Computed values

C5H5FBrN (space group P21/m), at 1.5 GPa by HSE06+D3 → calculated smallest direct gap 3.562 eV, directionally averaged hole effective mass (harmonic mean) 1.914 m_0